Calculated properties

crystal  symmetry  system  theory  calculated maximum gap around the Fermi energy [eV]  calculated energy of the lowest unoccupied state relative to the highest occupied state [eV]
CdZn₅S₂Se₄  #1  arsenic substituting for selenium (As_Se) (site 2 of 4), 1 in every 8 substituted  DD-RSH-CAM  2.088  0.000